Compound	Space group	Case	Theory	Remark	Specific surface energy [J m⁻²]
RuSeTe	P213	(001) surface, 12.3 Å film	DFT (r2SCAN)	-	0.95
Pt3Mo (110) surface	#47	4.5-Å-thick slab	DFT-PBEsol	-	2.02
V2CGe	R3m	(11-20) surface, 8.8 Å film	vdW-DF2	doubtful: it includes the strain energy of another functional's geometry	1.82
GaMgNO (100) surface	#29	5.6-Å-thick slab	hybrid DFT (HSE06)	-	1.51
Sc2TeSe (11-20) surface	#187	9.7-Å-thick slab	PET-OMat-S (machine-learned potential)	-	0.69
Rb2PdN2O4Cl2	Cmce	(001) surface, 11.6 Å film	PET-OMat-S (machine-learned potential)	-	0.04
VLaO4 (001) surface	#88	5.9-Å-thick slab	WC	doubtful: it includes the strain energy of another functional's geometry	0.70
Pd2Te3 (10-11) surface	#167	11.5-Å-thick slab	DFT (r2SCAN)	doubtful: it includes the strain energy of another functional's geometry	0.45
IrNaS2 (10-10) surface	#164	6.3-Å-thick slab	DFT (r2SCAN)	-	0.91
RhIn2	I4/mcm	(101) surface, 6.4 Å film	hybrid DFT (HSE06)	doubtful: it includes the strain energy of another functional's geometry	0.89
Ga2IrRuSr (100) surface	#119	6.4-Å-thick slab	DFT (r2SCAN)	-	1.58
Ir4RuY5 (110) surface	#123	4.8-Å-thick slab	DFT-PBEsol	-	1.39
TaCrAlC	P63mc	(10-10) surface, 12.9 Å film	mBEEF	doubtful: it includes the strain energy of another functional's geometry	2.22
HfSc2B6 (10-10) surface	#191	4.7-Å-thick slab	DFT (r2SCAN)	-	3.07
PtK2RbO4 (100) surface	#119	15.8-Å-thick slab	MACE-MPA-0 (machine-learned potential)	-	0.52
NiRhP (100) surface	#129	3.5-Å-thick slab	hybrid DFT (HSE06)	doubtful: it includes the strain energy of another functional's geometry	1.73
MoVC2	P-3m1	(10-10) surface, 9.9 Å film	hybrid DFT (HSE06)	doubtful: it includes the strain energy of another functional's geometry	2.08
Al5P3As2 (010) surface	#8	5.9-Å-thick slab	mBEEF	doubtful: it includes the strain energy of another functional's geometry	0.97
SnFrTe3 (001) surface	#2	7.1-Å-thick slab	optB86b-vdW	doubtful: it includes the strain energy of another functional's geometry	0.28
MnMg13 (110) surface	#12	14.2-Å-thick slab	DFT-PBEsol	not the ground state	0.74
Pt8Co (100) surface	#139	4.1-Å-thick slab	vdW-DF2	doubtful: it includes the strain energy of another functional's geometry	1.27
Pt2Ni5	I4/mmm	(001) surface, 12.0 Å film	DFT (LDA)	doubtful: it includes the strain energy of another functional's geometry	2.36
Hf2TiRh3	P4/mmm	(110) surface, 8.7 Å film	optB88-vdW	doubtful: it includes the strain energy of another functional's geometry	1.82
MnTiSb (11-20) surface	#194	9.0-Å-thick slab	PET-OMat-S (machine-learned potential)	-	0.84